First-principles data

compound, system, method, remark, result
clean Ru(0001), "band of the rock of CH3 bonded to three Ru (6 modes per cell) at the reacting site after the step AlMe2* → AlMe* + Me* (earlier: AlMe3 monomer dissociates at its bond to Me), 1.0 nm² cell", DFT (PBEsol), "not checked against measurements; one Me had left the Al atom beforehand, which the equation doesn't show; the product may have lower forms", I_IR per cell (E ⊥ surface) 0.1 km/mol
"HfO2(-111) (monoclinic, hydroxylated, terminal OH 2.3/nm², bridging OH 2.3/nm²)", "band of the bend of OH bonded to two Hf (the 3rd highest in wavenumber of 4 such; one mode per cell) at the reacting site after the step O-H* + SiCl4 → O-SiCl3* + HCl, 1.3 nm² cell", DFT (PBEsol), "not checked against measurements; the product may have lower forms; less sure, as it couples to atoms that were held", I_IR per cell (E ⊥ surface) 19 km/mol
bare β-Si3N4(0001), "band of the antisymmetric C-H stretch of CH3 bonded to Si (the higher in wavenumber of 2 such; 2 modes per cell) at the reacting site after the step SiMe3(NMe2) → SiMe3* + NMe2*, 1.5 nm² cell", r²SCAN+rVV10, not checked against measurements; the product may have lower forms, I_IR per cell (E ⊥ surface) 3.0 km/mol
hydroxylated α-Al2O3(0001) slab bearing 15.3 bridging OH per square nanometer of surface, "band of the rock of CH3 bonded to Si (the 2nd highest in wavenumber of 3 such; 2 modes per cell) at the reacting site before the step O-SiMe3* + AlMe3 → O-AlMe2* + SiMe4 (earlier: SiMe3(NMe2) binds at O-H and loses NMe2 as HNMe2), 1.4 nm² cell", rev-vdW-DF2, not checked against measurements, I_IR per cell (E ⊥ surface) 2.9 km/mol
Si(100)-(2×1)-H phase with all dimers doubly occupied as H–Si–Si–H, "band of the bend of SiH bonded to three Si (8 modes per cell) at the reacting site after the step Si-H* + Hf(MeCp)2Me(OMe) → Si-Hf(MeCp)2(OMe)* + CH4, 1.2 nm² cell", DFT (PBEsol), "not checked against measurements; the product may have lower forms; rough, from few k-points", IR intensity per cell summed over both in-plane directions 2200 km/mol
"SiO2(101) (α-cristobalite, 4.9 single silanols/nm²)", "band of the Si-O stretch of OH bonded to Si (mixed with the bend of OH bonded to Si; motion of the slab's own bonds; the higher in wavenumber of 2 such; 2 modes per cell) at the reacting site after the step O-H* + SiMe3(OMe) → O-SiMe2(OMe)* + CH4, 1.6 nm² cell", DFT (PBEsol), "not checked against measurements; the product may have lower forms; rough, from few k-points", IR intensity per cell summed over both in-plane directions 130 km/mol
"GaAs(110), with one OH on each top Ga and one H on each top As", "band of the Mo-O stretch of O bonded to Ga and Mo (mixed with the Ga-O stretch of O bonded to Ga and Mo; one mode per cell) at the reacting site after the step O-H* + MoO2Cl2 → O-MoO2Cl* + HCl, 1.4 nm² cell", DFT (PBEsol), "not checked against measurements; the product may have lower forms; rough, from few k-points", IR intensity per cell summed over both in-plane directions 180 km/mol
clean Mo(110), "band of the rock of CH3 bonded to Si (mixed with the rock of CH3 bonded to Mo and Si; the higher in wavenumber of 2 such; one mode per cell) at the reacting site after the step SiHMe3 → SiMe3* + H*, 1.1 nm² cell", r²SCAN+rVV10, not checked against measurements; the product may have lower forms, I_IR per cell (E ⊥ surface) 0.0 km/mol
bare W(110), "band of the rock of CH3 bonded to C (4 modes per cell) at the reacting site after the step Ru(dmbd)(CO)3 → Ru(dmbd)(CO)2* + CO* (dmbd = 2,3-dimethylbutadiene), 1.1 nm² cell", r²SCAN+rVV10, not checked against measurements; the product may have lower forms, I_IR per cell (E ⊥ surface) 15 km/mol
MgO(111) bearing 13.1 bridging OH per nm², "band of the symmetric N-C stretch of CH3 bonded to N (3 modes per cell) at the reacting site after the step O-H* + Hf(NMe2)4 → O-Hf(NMe2)3* + HNMe2, 0.9 nm² cell", DFT (PBEsol), "not checked against measurements; the product may have lower forms; rough, from few k-points", IR intensity per cell summed over both in-plane directions 490 km/mol
adsorbate-free monoclinic ZrO2(-111), "band of the symmetric N-C stretch of CH3 bonded to N (one mode per cell) at the reacting site after the step SiMe3(NMe2) → SiMe3* + NMe2*, 1.3 nm² cell", DFT (PBEsol), not checked against measurements; the product may have lower forms, I_IR per cell (E ⊥ surface) 13 km/mol
"fluorinated hexagonal La2O3(0001), with 15.0 F per nm²", "band of the antisymmetric La-O stretch of O bonded to three La (one mode per cell), 1.2 nm² cell", r²SCAN+rVV10, not checked against measurements; one of several forms of this termination, I_IR per cell (E ⊥ surface) 48 km/mol
clean Ag(111), "band of the antisymmetric deformation of CH3 bonded to N (mixed with the antisymmetric deformation of CH3 bonded to Si; the lower in wavenumber of 2 such; 2 modes per cell) at the reacting site after the step SiMe3(NMe2) → SiMe3* + NMe2*, 1.2 nm² cell", rev-vdW-DF2, not checked against measurements; the product may have lower forms, I_IR per cell (E ⊥ surface) 0.8 km/mol
"Ge(100)-(2×1), with one SH and one H on each dimer, and every SH on the same side of the row", "band of the S-H stretch of SH bonded to Ge and Hf (one mode per cell) at the reacting site after the step S-H* + HfCl4 → S-HfCl3* + HCl, 1.3 nm² cell", r²SCAN+rVV10, not checked against measurements; the product may have lower forms, I_IR per cell (E ⊥ surface) 0.4 km/mol
amorphous InGaZnO4 surface carrying 6.9 × 10¹⁴ OH/cm², "band of the bend of OH bonded to Ga and In (the highest in wavenumber of 3 such; one mode per cell) at the reacting site before the step O-H* + O-SiH2(NEt2)* → (O)2SiH2* + HNEt2 (earlier: SiH2(NEt2)2 binds at O-H and loses NEt2 as HNEt2), 1.2 nm² cell", DFT (PBEsol), "not checked against measurements; one small patch, and a learned potential made the glass", I_IR per cell (E ⊥ surface) 17 km/mol
bare GaN(10-10), "band of the antisymmetric Ga-N stretch of NH bonded to three Ga (2 modes per cell) at the reacting site after the step H2O(g) → OH* + H* (at two bonded surface atoms (bare Ga and bare N)), 1.3 nm² cell", DFT (PBEsol), "not checked against measurements; the product may have lower forms; less sure, as it couples to atoms that were held", I_IR per cell (E ⊥ surface) 0.4 km/mol